First-principles data

r2SCAN on HSE06 geometries run on zinc-blende GaP (space group F-43m), N on P's site next to a vacancy of P, charge 0, spin 1/2, about C1 symmetry, nucleus: P with 4 Ga at 2.34 to 2.44 Å, 2.44 Å from the atom with the most spin (remark: this charge is never the stable one) finished: net spin on the atom (in its Voronoi cell) = 0.068 electrons